Computed values

barium-doped ZrO₂ in the polar Pca2_1 phase, Ba on 3.12% of cation sites with compensating V_O on 1.56% of O sites, epitaxial constraint: polar phase (111), biaxial strain 0%, orientation of lowest energy for this phase, 1 SQS, Zr₃₁BaO₆₃; LDA (remark: not checked against measurements); energy relative to the polar o-phase (Pca2_1) film 0.0 meV per formula unit
monoclinic (P21/c) ZrO2 with Ge on 6.25% of the cation sites, clamped to the polar phase's (001) plane at +2% biaxial strain, in its own lowest orientation, one quasi-random Zr30Ge2O64 cell; GGA-PBEsol (remark: not checked against measurements); energy relative to the polar o-phase (Pca2_1) film -71.7 meV per formula unit
polar orthorhombic (Pca21) Hf0.5Zr0.5O2, clamped to the polar phase's (001) plane at -3% biaxial strain, in its own lowest orientation, one quasi-random Hf16Zr16O64 cell; GGA-PBEsol (remark: not checked against measurements); energy relative to the polar o-phase (Pca2_1) film -63.0 meV per formula unit
monoclinic polymorph of HfO₂ (space group P21/c), epitaxially strained to the (111) plane of the polar phase at -2% biaxial strain, in its own lowest-energy orientation; HSE06 on r2SCAN+rVV10 geometries (remark: not checked against measurements; the monoclinic phase is strongly distorted); energy relative to the polar o-phase (Pca2_1) film -23.6 meV per formula unit
antipolar orthorhombic (Pbca) Hf0.5Zr0.5O2 with Ce on 6.25% of the cation sites, clamped to the polar phase's (001) plane at -1% biaxial strain, in its own lowest orientation, one quasi-random Hf15Zr15Ce2O64 cell; r²SCAN (remark: not checked against measurements); energy relative to the polar o-phase (Pca2_1) film -14.4 meV per formula unit
aluminum-doped HfO₂ in the polar Pca2_1 phase, Al on 6.25% of cation sites with compensating V_O on 1.56% of O sites, epitaxial constraint: polar phase (001), biaxial strain +2%, orientation of lowest energy for this phase, 1 SQS, Hf₃₀Al₂O₆₃; LDA (remark: not checked against measurements); energy relative to the polar o-phase (Pca2_1) film -12.6 meV per formula unit
monoclinic (P21/c) HfO2 with Ca on 3.12% of the cation sites and compensating vacancies on 1.56% of the O sites, clamped to the polar phase's (111) plane at 0% biaxial strain, in its own lowest orientation, one quasi-random Hf31CaO63 cell; LDA (remark: not checked against measurements; the monoclinic phase is strongly distorted); energy relative to the polar o-phase (Pca2_1) film 59.8 meV per formula unit
polar orthorhombic (Pca21) Hf0.5Zr0.5O2 with Y on 6.25% of the cation sites and compensating vacancies on 1.56% of the O sites, clamped to the polar phase's (001) plane at -3% biaxial strain, in its own lowest orientation, one quasi-random Hf15Zr15Y2O63 cell; r²SCAN (remark: not checked against measurements); energy relative to the polar o-phase (Pca2_1) film -60.2 meV per formula unit
polar orthorhombic (Pca21) Hf0.5Zr0.5O2 with Ca on 3.12% of the cation sites and compensating vacancies on 1.56% of the O sites, clamped to the polar phase's (001) plane at +2% biaxial strain, in its own lowest orientation, one quasi-random Zr16Hf15CaO63 cell; r2SCAN+rVV10 (remark: not checked against measurements); energy relative to the polar o-phase (Pca2_1) film -15.2 meV per formula unit
Al-doped tetragonal (P42/nmc) Hf₀.₅Zr₀.₅O₂ with Al on 6.25% of cation sites and compensating vacancies on 1.56% of O sites, epitaxial constraint: polar phase (001), biaxial strain -3%, orientation of lowest energy for this phase, 1 SQS, Hf₁₅Zr₁₅Al₂O₆₃; r2SCAN+rVV10 (remark: this method missed its lab check; the tetragonal cell is distorted, and is tetragonal only on average); energy relative to the polar o-phase (Pca2_1) film -22.0 meV per formula unit
antipolar orthorhombic (Pbca) ZrO₂ doped with 6.25 cat.% Y, charge-compensated by oxygen vacancies on 1.56% of the O sites, epitaxial constraint: polar phase (111), biaxial strain -1%, orientation of lowest energy for this phase, 1 SQS, Zr₃₀Y₂O₆₃; LDA (remark: not checked against measurements); energy relative to the polar o-phase (Pca2_1) film -8.8 meV per formula unit
gallium-doped Hf₀.₅Zr₀.₅O₂ in the polar Pca2_1 phase, Ga on 6.25% of cation sites with compensating V_O on 1.56% of O sites, epitaxial constraint: polar phase (001), biaxial strain 0%, orientation of lowest energy for this phase, 1 SQS, Hf₁₅Zr₁₅Ga₂O₆₃; LDA (remark: not checked against measurements); energy relative to the polar o-phase (Pca2_1) film 0.0 meV per formula unit
antipolar orthorhombic (Pbca) ZrO₂ doped with 3.12 cat.% Mg, charge-compensated by oxygen vacancies on 1.56% of the O sites, epitaxial constraint: polar phase (111), biaxial strain -1%, orientation of lowest energy for this phase, 1 SQS, Zr₃₁MgO₆₃; HSE06 on r2SCAN+rVV10 geometries (remark: not checked against measurements); energy relative to the polar o-phase (Pca2_1) film -7.5 meV per formula unit
scandium-doped Hf₀.₅Zr₀.₅O₂ in the polar Pca2_1 phase, Sc on 6.25% of cation sites with compensating V_O on 1.56% of O sites, epitaxial constraint: polar phase (001), biaxial strain +3%, orientation of lowest energy for this phase, 1 SQS, Hf₁₅Zr₁₅Sc₂O₆₃; LDA (remark: not checked against measurements); energy relative to the polar o-phase (Pca2_1) film -22.8 meV per formula unit
antipolar orthorhombic (Pbca) HfO2 with uncompensated vacancies on 1.56% of the O sites, clamped to the polar phase's (111) plane at +2% biaxial strain, in its own lowest orientation, Hf32O63 cell; HSE06 on r2SCAN+rVV10 geometries (remark: not checked against measurements); energy relative to the polar o-phase (Pca2_1) film -4.0 meV per formula unit
non-polar Pbcn phase of HfO₂ with 3.12% of the cations replaced by Mg and 1.56% of the O sites vacant for charge compensation, epitaxial constraint: polar phase (001), biaxial strain -2%, orientation of lowest energy for this phase, 1 SQS, Hf₃₁MgO₆₃; r²SCAN (remark: not checked against measurements); energy relative to the polar o-phase (Pca2_1) film 3.0 meV per formula unit
Si-doped monoclinic HfO₂ (P21/c) with 6.25% of cation sites substituted, epitaxial constraint: polar phase (001), biaxial strain 0%, orientation of lowest energy for this phase, 1 SQS, Hf₃₀Si₂O₆₄; GGA-PBEsol (remark: not checked against measurements); energy relative to the polar o-phase (Pca2_1) film -28.5 meV per formula unit
undoped tetragonal HfO₂ (P42/nmc) with charge-uncompensated vacancies on 3.12% of O sites, coherent with the polar phase's (111) plane at -2% biaxial strain, in its own energetically preferred orientation, Hf₃₂O₆₂ simulation cell; HSE06 on r2SCAN+rVV10 geometries (remark: the same calculation in r2SCAN+rVV10 missed its lab check; the tetragonal cell is distorted, and is tetragonal only on average); energy relative to the polar o-phase (Pca2_1) film 9.7 meV per formula unit
antipolar o-Hf₀.₅Zr₀.₅O₂ (Pbca) with Ge substituted at 6.25% of the cation sites, epitaxial constraint: polar phase (001), biaxial strain -3%, orientation of lowest energy for this phase, 1 SQS, Hf₁₅Zr₁₅Ge₂O₆₄; r2SCAN+rVV10 (remark: not checked against measurements); energy relative to the polar o-phase (Pca2_1) film -50.4 meV per formula unit
antipolar orthorhombic (Pbca) ZrO₂ doped with 3.12 cat.% Sr, charge-compensated by oxygen vacancies on 1.56% of the O sites, epitaxial constraint: polar phase (111), biaxial strain -1%, orientation of lowest energy for this phase, 1 SQS, Zr₃₁SrO₆₃; HSE06 on r2SCAN+rVV10 geometries (remark: not checked against measurements); energy relative to the polar o-phase (Pca2_1) film -11.6 meV per formula unit
antipolar o-Hf₀.₅Zr₀.₅O₂ (Pbca) with Ti substituted at 6.25% of the cation sites, epitaxial constraint: polar phase (111), biaxial strain -2%, orientation of lowest energy for this phase, 1 SQS, Hf₁₅Zr₁₅Ti₂O₆₄; r2SCAN+rVV10 (remark: not checked against measurements); energy relative to the polar o-phase (Pca2_1) film -23.4 meV per formula unit
monoclinic (P21/c) Hf0.5Zr0.5O2 with Mg on 3.12% of the cation sites and compensating vacancies on 1.56% of the O sites, clamped to the polar phase's (111) plane at +2% biaxial strain, in its own lowest orientation, one quasi-random Zr16Hf15MgO63 cell; r²SCAN (remark: not checked against measurements); energy relative to the polar o-phase (Pca2_1) film -14.7 meV per formula unit
Ti-doped monoclinic ZrO₂ (P21/c) with 6.25% of cation sites substituted, epitaxial constraint: polar phase (001), biaxial strain +2%, orientation of lowest energy for this phase, 1 SQS, Zr₃₀Ti₂O₆₄; r2SCAN+rVV10 (remark: not checked against measurements); energy relative to the polar o-phase (Pca2_1) film -62.1 meV per formula unit
O-deficient, Sc-doped monoclinic ZrO₂ (P21/c), 6.25% of cation sites holding Sc and 1.56% of O sites empty for charge neutrality, epitaxial constraint: polar phase (001), biaxial strain +3%, orientation of lowest energy for this phase, 1 SQS, Zr₃₀Sc₂O₆₃; HSE06 on r2SCAN+rVV10 geometries (remark: not checked against measurements); energy relative to the polar o-phase (Pca2_1) film -126.4 meV per formula unit
polar orthorhombic (Pca21) ZrO2 with Gd on 6.25% of the cation sites and compensating vacancies on 1.56% of the O sites, clamped to the polar phase's (111) plane at 0% biaxial strain, in its own lowest orientation, one quasi-random Zr30Gd2O63 cell; LDA (remark: not checked against measurements); energy relative to the polar o-phase (Pca2_1) film -0.3 meV per formula unit
antipolar o-HfO₂ (Pbca) with Ce substituted at 6.25% of the cation sites, epitaxial constraint: polar phase (001), biaxial strain -1%, orientation of lowest energy for this phase, 1 SQS, Hf₃₀Ce₂O₆₄; r²SCAN (remark: not checked against measurements); energy relative to the polar o-phase (Pca2_1) film -17.0 meV per formula unit
Gd-doped tetragonal (P42/nmc) Hf₀.₅Zr₀.₅O₂ with Gd on 6.25% of cation sites and compensating vacancies on 1.56% of O sites, epitaxial constraint: polar phase (001), biaxial strain 0%, orientation of lowest energy for this phase, 1 SQS, Hf₁₅Zr₁₅Gd₂O₆₃; HSE06 on r2SCAN+rVV10 geometries (remark: the same calculation in r2SCAN+rVV10 missed its lab check); energy relative to the polar o-phase (Pca2_1) film 26.4 meV per formula unit
Ba-doped tetragonal (P42/nmc) HfO₂ with Ba on 3.12% of cation sites and compensating vacancies on 1.56% of O sites, epitaxial constraint: polar phase (001), biaxial strain 0%, orientation of lowest energy for this phase, 1 SQS, Hf₃₁BaO₆₃; GGA-PBEsol (remark: the same calculation in r2SCAN+rVV10 missed its lab check; the tetragonal cell is distorted, and is tetragonal only on average); energy relative to the polar o-phase (Pca2_1) film 68.2 meV per formula unit
O-deficient, La-doped monoclinic Hf₀.₅Zr₀.₅O₂ (P21/c), 6.25% of cation sites holding La and 1.56% of O sites empty for charge neutrality, epitaxial constraint: polar phase (111), biaxial strain +3%, orientation of lowest energy for this phase, 1 SQS, Hf₁₅Zr₁₅La₂O₆₃; r2SCAN+rVV10 (remark: not checked against measurements); energy relative to the polar o-phase (Pca2_1) film -34.3 meV per formula unit